{"compound": "SiH2(NHtBu)2 adsorbed on bare Ir(111)", "system": "molecular adsorption, coverage 0.63 nm⁻²", "method": "vdW-DF2", "remark": "at best metastable, as a reacted form is lower in r2SCAN+rVV10", "d_min(H_ads-Ir_surf) [angstrom]": 1.77}